Formula  Space group  Case  Theory  Remark  Result
near-interfacial F_i defect in an a-HfO₂/a-InGaZn₄O₇ stack  -  site in a-InGaZn₄O₇ at 0.4 Å from interface no. 2, coordinated by 2 Hf in the +1 state and by 1 Hf in the -1 state  HISS  one site in one model; shallow levels aren't counted; includes a wider rearrangement of the stack; the defect moves or rebonds away from this site; its depth differs with its charge  stable charge state q at EF = EV (amorphous InGaZn₄O₇) 1 e; charge state of lowest formation energy at the conduction band minimum of amorphous InGaZn₄O₇ -1 e
extra Ni atom in amorphous SiO₂ with one OH group per six Si  -  q = +1 e, averaged over the simulation cells  PBEsol on r2SCAN geometries  not checked against measurements; the glass is a bond-switching model  diffusion barrier for 10 Å of travel starting at the global-minimum site 0.95 eV
zinc oxide  -  Si_Zn–Li_Zn, charge +1, Cs symmetry, local vibrational mode: the 4th highest of 8 found about its light atoms, mostly of atoms other than the defect's Si and Li  DFT-r2SCAN  its lab check passed, but had no case like this; further local modes may be missing  ω_harm 771 cm⁻¹; ω_harm (defect ²⁸Si → ³⁰Si) 770 cm⁻¹
Ru(C2H5)Cp(CO)2 adsorbed on Ru(10-15) precovered with 1.8 (Cp) per nm²  -  A = 1.69 nm²  r2SCAN+rVV10//rev-vdW-DF2  the same calculation in rev-vdW-DF2 missed its lab check on clean surfaces  chemisorption or physisorption energy (negative if bound) -3.55 eV
amorphous 2:1:3 indium-gallium-zinc oxide  -  Zn atom (bonded to 4 O; 3.25 Å from the defect) at interstitial H (charge +1; as a hydroxyl; nearest metals In at 2.5 Å, Zn at 2.6 Å, In at 2.6 Å, Zn at 2.7 Å and Zn at 2.8 Å)  DFT-r2SCAN  such values missed their lab check; a learned potential made the glass  electric quadrupole interaction constant C_Q(⁶⁷Zn) -21.4 MHz; η (EFG) 0.56
hydroxylated m-HfO₂(1̄11) with 2.3 terminal OH, 2.3 bridging OH and 2.3 H₂O per nm²  -  surface O atom (bonded to Hf, and to Si of the adsorbate; accepting 2 H bonds from O; 0.4 Å below the adsorbate-free surface's top heavy atom) beside reacted SiCl4 (split into Cl3Si (on Hf and O) and Cl (with no bond to the surface)), at a coverage of 0.76/nm²  PBEsol ΔSCF on r2SCAN+rVV10 geometries  its lab check passed, but had no case like this; other products may be lower  O 1s binding energy (referenced to the vacuum level of the adsorbate-free surface, calibrated to one measured line) 535.21 eV; O 1s chemical shift referenced to the substrate's own O 1s line 0.33 eV
(Ga, Nb) co-doped BaZrO₃ perovskite (1 Ga and 1 Nb on Zr sites per 8 f.u.)  -  energetically most favorable arrangement found, stress-free cell (C2/m)  HSE06 on r2SCAN+rVV10 geometries  not checked against measurements; its symmetry isn't settled  theoretical band gap Eg 4.06 eV
single Cl atom inserted into amorphous W₃₆Si₁₄N₅₀  -  in one cell, at the most stable site, with nearby atoms Si 2.12, W 2.53, W 3.14 Å away, without zero-point energy  DFT-r2SCAN  not checked against measurements; a site's energy may be too low, if the glass itself settled; a cell of the glass isn't fully settled; a most stable site has a host atom moved to another place, and a lower one may have been missed; a learned potential made the glass  dissolution energy per atom from gaseous Cl₂ at the most stable site -1.25 eV
Ga₂O₃ in the amorphous state  -  Ga atom (bonded to 5 O; 2.45 Å from the defect) at interstitial H (charge -1; as a hydroxyl; nearest metals Ga at 2.4 Å, Ga at 2.5 Å, Ga at 2.7 Å, Ga at 2.7 Å and Ga at 2.8 Å)  LAK on r2SCAN geometries  such values missed their lab check; a learned potential made the glass; metals trap two of the electrons  gallium-71 quadrupolar coupling C_Q -10.3 MHz
gaseous MoH3  -  name: molybdenum trihydride  binary-encounter-Bethe (BEB) theory on G0W0 levels//ωB97X-D3(BJ)  not checked against measurements  total electron-impact ionization cross section at 10 eV 0.165 Å²; total electron-impact ionization cross section at 12 eV 0.788 Å²; total electron-impact ionization cross section at 15 eV 2.34 Å²; total electron-impact ionization cross section at 20 eV 4.32 Å²; total electron-impact ionization cross section at 30 eV 6.44 Å²; total electron-impact ionization cross section at 50 eV 7.65 Å²
zinc-blende ZnS(110), with one H2S for each top Zn, a third of them split into SH and H  -  loss peak (mostly the scissor of SH2 bonded to Zn; the lower in wavenumber of 2 such) in the infrared difference spectrum (after less before, reacting groups only, field normal to the surface, 20 cm-1 line width) of the step S-H* + MoO2Cl2 → S-MoO2Cl* + HCl, 1.2 nm² cell  r2SCAN+rVV10  not checked against measurements; the product may have lower forms  loss of infrared intensity per cell, expressed as that of a single line of equal height 1.9 km/mol
clean Cu(111) surface  -  C atom (bonded to 2 H and 2 C; one of 2 alike) of intact adsorbed (1,3-cyclohexadiene)(methylcyclopentadienyl)iridium, at a coverage of 0.67/nm²  r2SCAN on r2SCAN+rVV10 geometries  partly dissociated, with a bond stretched by over 18%; a charge-transfer final state, so the main line may lie higher  net Bader charge of the core-ionized carbon atom, core-hole charge included -1.05 e; adsorbate's uptake of Bader electrons in response to core ionisation (overstates the charge transfer) 0.76
bare Al(111) surface  -  ordered monolayer of the phosphonic acid C11H23O3P (R-PO(OH)2 → RPO3H* + ½ H2, R = undec-10-enyl)  optB88-vdW on rev-vdW-DF2 geometries  not checked against measurements; a thicker slab binds a little more weakly; a small difference, which magnifies errors  differential reaction energy per molecule from 3.63 to 4.15 molecules/nm² (negative = favorable) -3.5 eV; differential reaction energy per molecule from 4.15 to 4.84 molecules/nm² (negative = favorable) -3.6 eV
CH₃CH(CH₃)OH adsorbed on F-precovered Rh(111) with 9.9 F atoms per nm²  -  A = 1.01 nm²  rev-vdW-DF2  this method missed its lab check on clean surfaces  chemisorption or physisorption energy (negative if bound) -1.60 eV; shift in adsorption energy vs. the clean surface (positive if weaker) -0.78 eV
decomposition of surface-bound CH₃CH₂OH to surface-bound CH₃CH₂O and H on Ir(111) with 2.9 coadsorbed CH₂CHCH₂ per nm²  -  A = 1.03 nm²  harmonic transition-state theory on RPBE//rev-vdW-DF2  the layer rearranges into a higher form than its reference, and a lower one may exist  300 °C reverse rate constant per site at unit coverages, log10(k/s⁻¹) 9.1
HfC  Fm-3m  Cd migration by the vacancy mechanism, on C's site, paired with a vacancy of C  optB86b-vdW on r2SCAN geometries  not checked against measurements  solute–vacancy binding energy (positive = attractive) 0.15 eV
ordered Hf₀.₅Zr₀.₅O₂  Pc, #7  Sr_Hf–N_O, chemically ordered alloy, most stable configuration at every charge state  DFT-HSE06  not checked against measurements  Ω_rel for q = +2 with EF at the valence-band maximum 18.3 Å³; relaxation volume of the defect with charge +2, electron chemical potential at the CBM 21.8 Å³
pristine (1̄11) facet of m-ZrO₂  -  surface Zr atom (bonded to 6 O, and to O of the adsorbate; 1.3 Å below the adsorbate-free surface's top heavy atom; one of 3 alike) beside intact adsorbed Si(OEt)4, at a coverage of 0.75/nm²  r2SCAN+rVV10  -  min. Zr-O bond distance 2.03 Å; largest bonded Zr–O distance 2.27 Å; Zr(surface)-O(adsorbate) bond distance 2.27 Å
cristobalite-like germanium diselenide  I4̄2d, #122  point defect Cd_Ge, growth conditions chosen to minimise the dopant's formation energy, chemical potentials of -1.48 eV (Cd) and -0.9 eV (Ge) referenced to the elements  r2SCAN+rVV10 with HSE06 band edges  not checked against measurements  formation energy (charge 0, Fermi level at VBM) 1.66 eV; formation energy (charge -1, Fermi level at VBM) 2.60 eV; formation energy (charge -2, Fermi level at VBM) 3.62 eV; midgap formation energy 1.25 eV
an O vacancy near the interface of orthorhombic Hf0.5Zr0.5O2(100) on amorphous Al2O3  -  5.9 Å into the orthorhombic Hf0.5Zr0.5O2 from interface 1, total charge +1, reaction: H in the O vacancy → the vacancy + H on a nearby anion  DFT-r2SCAN  one path at one site in one model; not checked against measurements  energy barrier from the initial state to the transition state 2.93 eV
zinc-blende GaAs  F-43m  Cr on Ga's site, charge 0, spin 3/2, about C3v symmetry, nucleus: As with 4 Ga at 2.45 to 2.46 Å, 6.18 Å from the atom with the most spin, mean of 6 alike  r2SCAN on HSE06 geometries  the isotropic part lacks core polarization; in a test radical the isotropic part was over 25% off the all-electron value  ⁷⁵As isotropic hyperfine coupling constant a_iso -1.43 MHz; ⁷⁵As dipolar hyperfine coupling A_dip (A∥ = A_iso + 2A_dip) -2.16 MHz
Ni substituting for W at the (211) twin boundary in C11b WSi2  -  substituting for W 1.6 Å from the boundary plane, one solute atom per 0.85 nm²  DFT-r2SCAN  not checked against measurements  solute binding energy relative to a substitutional site in bulk WSi₂, negative if bound -0.87 eV
(101)-oriented alpha-cristobalite SiO₂ with 4.9 Q3 Si-OH surface sites per nm²  -  band of the O-H stretch of OH bonded to Si (one mode per cell) at the reacting site after the step O-SiMe3* + BCl3 → O-BCl2* + SiMe3Cl (earlier: SiMe3(NMe2) binds at O-H and loses NMe2 as HNMe2), simulation cell of 1.6 nm²  r2SCAN+rVV10  the product may have lower forms  mean bond length ⟨r⟩ of the stretching bonds 0.962 Å; longitudinal Cartesian force constant between the bonded atoms 49.7 eV/Å²
reactant complex of the gas-phase protolysis Cu(dmap)2 + N2H4 → Cu(NH2NH)(dmap) + Hdmap  -  doublet; Hdmap: 1-dimethylamino-2-propanol, dmap: 1-dimethylamino-2-propoxide  ωB97X-D3(BJ)  -  entropy difference ΔS vs. free reactants (298 K, 1 bar) -161.4 J/(mol K); sum of Hirshfeld charges on the atoms of the first reactant -0.05 e; sum of atomic spin populations over the first reactant 1.00
the transition state for diffusion of Si into the stepped Mo(321) surface  -  1.8 Si atoms/nm², between its most stable site on the surface and that 2.15 to 4.3 Å deep  rev-vdW-DF2  a whole plane shifted sideways, so it may depend on the slab's size; the saddle leads to a state with a displaced host atom  vertical position of Si above the clean surface's outermost atoms -4.82 Å; shortest Si–Mo distance 2.19 Å; QTAIM charge of Si 0.00 e
NiGe  Pnma  MnP-type structure, axes b < a < c, in shear on (101) along [010], other stresses relaxed  DFT-r2SCAN  this method missed its lab check; the structure may change to another form before the highest stress; the functionals may not fail in the same way  ideal shear strength (first maximum of the true stress) 9.92 GPa; theoretical shear strength normalised by the shear modulus 0.101
ordered In₀.₂₅Al₀.₇₅As  P4̄3m, #215  point defect Ba_Al, alloy with an ordered atomic arrangement  r2SCAN with HSE06 band edges  a further charge may be stable; this method missed its lab check  q_max (stable charge states) 0.00 e; lower end of the stable charge-state range -1 e
hydrogenated amorphous Si network (H₁₂Si₁₀₈) in which 10% of the atoms are H  -  reaction Si-H + NH3 → Si-NH2 + H2 of one molecule with one Si-H bond, cleaving one typical 1.5 Å bond, attacked Si center with r_Si–H = 1.50 Å and r_Si–Si = 2.33/2.35/2.48 Å, leaving H coordinated by 1 Si  rev-vdW-DF2 on r2SCAN+rVV10 geometries  not checked against measurements; a learned potential made the glass; other bonds change too; some cells of the glass have a lower form; the molecule is no longer intact at the start  initial-state energy (molecule next to the bond) referenced to the free gas and the bare glass 0.60 eV
α-alumina  R3̄c, #167  point defect W_Al, spin magnetic moments of 1 and 2 μB in charge states +2 and +1, respectively  HISS  a lower state was found; this method missed its lab check  (+2/+1) CTL above the VBM 3.62 eV; (+2/+1) CTL below the CBM 5.82 eV
Ta₅N₆ (tantalum nitride)  P6₃/mcm, #193  Inᵢ diffusion  PBEsol on r2SCAN geometries  not checked against measurements; a lower path may be missing; may be a little too low, as the path may rely on the cell's periodic images  3D migration barrier 6.46 eV; formation energy of the highest transition state for In migration, referenced to bulk In 11.24 eV; migration barrier for purely interstitial diffusion, without occupying a host lattice site 14.35 eV
atom of molybdenum bound to the silicon-terminated (110) face of Mo₃Si already covered with 14.8 oxygen atoms per square nanometer  -  A = 1.35 nm²  rev-vdW-DF2  the surface itself rearranges; the layer rearranges into a lower form than its reference; the layer has a lower arrangement that the search missed  shortest Mo(adsorbate)–Mo(surface) bond length 2.46 Å; closest Mo(ads)–Si(surf) contact 2.62 Å
ordered In₀.₂₅Al₀.₇₅P  P4̄3m, #215  point defect Sn_P, alloy with an ordered atomic arrangement  DD-RSH-CAM  -  minimum Sn–Al interatomic distance in charge state -1 2.55 Å; off-center distance of the Sn dopant, charge state -1 0.05 Å